Simulation summary

compound; symmetry; method; result
ordered ZnSe₀.₂S₀.₈; I-4m2, tetragonal; r2SCAN; compression modulus 76 GPa
MgZnPN₃; Cc, monoclinic; r2SCAN+rVV10; volume per atom 10.6 Å^3/atom
Sr2SnSe4; Ama2; r2SCAN+rVV10; E_form -1.54 eV per atom
CsSi₉P₃; Pmmn, orthorhombic; r2SCAN+rVV10; "Wulff-averaged surface energy 0.68 J/m^2; fractional area of the dominant set of symmetry-equivalent faces on the Wulff polyhedron 60 %; flatness of the equilibrium crystal habit 2.88; equilibrium crystal shape (ECS) elongation 1.02; degree of sphericity of the equilibrium crystal habit 0.75; ΔEf (5 nm particle) -0.043 eV per atom"